DFT results

With DFT-r2SCAN, we obtain for Sn₂NiAgPd (space group P3m1, no. 156) a calculated energy gap of 0.00 eV.